With r2SCAN, we obtain for SrBa₂SeO₆ [Fm3̄m] a min. optical phonon freq. at Γ (imag. as negative) of 66.21 cm^-1, a lattice thermal conductivity (κxx + κyy + κzz)/3 at room temperature of 3.765 W m-1 K-1 and an isotropic average of the lattice thermal conductivity tensor at room temperature in the absence of isotopic disorder of 3.802 W m-1 K-1.

Calculations on zinc selenide (ZnSe) [I4/m] with RS-DDH+SOC yield a theoretical lowest direct band-gap energy E_dir of 2.606 eV. Experimentally, ZnSe (cubic, F-43m) has a band gap of 2.6 eV.

Calculations on NiScGe [P6₃mc] with PBEsol yield a formation energy from the elements of -0.83 eV per atom.

Calculations on Al₂PdZr₂ [P4/mbm] with PBEsol yield a min. optical phonon freq. at Γ (imag. as negative) of 56.51 cm^-1.

With PBEsol, we obtain for HgCdMg₂Te₄ [I4̄] a conduction-band effective mass of 0.11 m_0.

With PET-MAD-S 1.6 (machine-learned potential), we obtain for Zr3ZnAl2 [P4/mmm] a single-crystal elastic constant C44 of 86.73 GPa, a VRH Poisson's ratio of 0.289, a speed of sound (longitudinal, polycrystalline) of 5.481 km s⁻¹, a vt (polycrystal) of 2.985 km s⁻¹ and a Debye temperature derived from elastic moduli of 372.5 K.

Calculations on Al₂InSb₃ [Pmn2₁] with r2SCAN yield an isotropic shear modulus μ (Hill approximation) of 28.85 GPa, a Hill-averaged Young's modulus of 72.93 GPa, a VRH Poisson's ratio of 0.264, a theoretical Vickers hardness (Hv, empirical model) of 4.356 GPa and a speed of sound (longitudinal, polycrystalline) of 4.365 km s⁻¹.

Calculations on Cr3Si-type Nb₃Sb with HSE06 yield an electronic density of states near the Fermi level (within about 0.2 eV) of 0.289 states/eV per atom.

With PET-MAD-S 1.6 (machine-learned potential), we obtain for Zr2Ta3Al [Cmmm] a volume of 19.1 A^3/atom.

Calculations on VCuAs [P4/nmm] with LDA yield an electronic density of states near the Fermi level (within about 0.4 eV) of 0.594 states/eV per atom.

Calculations on Hf2ZrRu3Fe3Si3 [Imm2] with HSE06 yield a theoretical band gap of 1.59 eV.

With PBEsol, we obtain for PbBaBO₃Br [P3] (remark: without LO-TO splitting) a highest optical phonon frequency at Γ of 1206 cm^-1.

Calculations on CaSrN₄ [C2] (+2% uniaxial strain along [010]) with MACE-MPA-0 (machine-learned potential) yield a min. optical phonon freq. at Γ (imag. as negative) of 59.18 cm^-1.

With HSE06, we obtain for Ag2HgSnS3Se [Cm] (+1% uniaxial strain along [010]) a theoretical band gap of 0.86 eV.

With PBE0, we obtain for β-lithium antimonide (+1% biaxial strain in the (001) plane) a theoretical band gap of 1.69 eV. As measured, unstrained Li3Sb (β, Fm-3m) has a band gap of 1.25 eV.

With r²SCAN+SOC, we obtain for VHfSc₂O [P4/mmm] (on the lattice of Sc2HfNbO) an electronic density of states near the Fermi level (within about 0.2 eV) of 0.750 states/eV per atom, a maximum site-projected spin moment of 2.041 μ_B and a magnitude of the largest atomic orbital magnetic moment of 0.097 μ_B.

Calculations on silver (Ag) [Fm3̄m] (+2% uniaxial strain along [110]) with PBEsol yield a room-temperature resistivity of 1.7 μΩ cm. In the lab, unstrained Ag (cubic, Fm-3m) shows a resistivity of 1.59 μΩ cm (293 K).

Calculations on Zr₂SSeTe₂ [P3m1] (on the lattice of Mo2SSeTe2) with rVV10 yield an electronic density of states near the Fermi level (within about 0.2 eV) of 0.896 states/eV per atom.

Calculations on gallium(III) sulfide (Ga₂S₃) [I4₁md] with PBEsol yield a static k value of 7.8. Experiment gives Ga2S3 (γ, F-43m) a static permittivity of 7.5 (298 K, infrared reflectivity).

With PBEsol+DMFT, we obtain for VTaHfC₂ [C2] a largest screened d-shell local moment in the paramagnetic phase of 0.123 μ_B, a largest instantaneous d-shell magnetic moment of 1.778 μ_B and an effective mass enhancement of 1.129.

With r²SCAN+D4, we obtain for La₄S₂TeSeH₄ [C2/m] (-0.75% biaxial strain in the (010) plane) a theoretical lowest direct band-gap energy E_dir of 2.446 eV.

With PET-OMAD-S+D3(BJ) (machine-learned potential), we obtain for NiAs-type magnesium selenide [P6₃/mmc] (+0.75% biaxial strain in the (0001) plane) a volume of 19.7 A^3/atom.

With GW (G0W0 from r²SCAN), we obtain for SnCdAg₂STe₃ [Cm] (-3% uniaxial strain along [010]) a theoretical lowest direct band-gap energy E_dir of 0.559 eV.

Calculations on In₂TeSe [P4mm] with LDA yield a formation energy from the elements of -0.35 eV per atom.

Calculations on phosphorus trichloride (PCl₃) [P6₃] (at 1.5 GPa) with HSE06+D3 yield a theoretical band gap of 4.90 eV.

With r²SCAN+SOC, we obtain for GaRh [Pm3̄m] (on the lattice of CoGa) an electronic density of states near the Fermi level (within about 0.2 eV) of 0.275 states/eV per atom.

With GFN1-xTB (tight binding), we obtain for B₄NPAs₂ [Pm] a volume of 11.0 A^3/atom.

With PBEsol, we obtain for GaTiSc₂O [P4/mmm] (remark: without LO-TO splitting) a highest optical phonon frequency at Γ of 604 cm^-1.

Calculations on FrBrCl [C2/m] (at 4 GPa) with r2SCAN yield a theoretical lowest direct band-gap energy E_dir of 2.575 eV.

With PET-OMat-S+D3(BJ) (machine-learned potential), we obtain for Al₃BN₂P₂ [P4̄m2] (+2.4% biaxial strain in the (001) plane) a min. optical phonon freq. at Γ (imag. as negative) of 176.1 cm^-1.

With DD-RSH-CAM, we obtain for chalcopyrite SnMgP₂ (+1.2% uniaxial strain along [110]) a theoretical band gap of 2.08 eV.

Calculations on Th₂N₂Se [P3̄m1] (+2% uniaxial strain along [1-100]) with r2SCAN yield an energy difference ΔE with respect to the unstrained lattice of 3.776 meV per atom and an axial stress under uniaxial loading (tensile positive) of 2.991 GPa.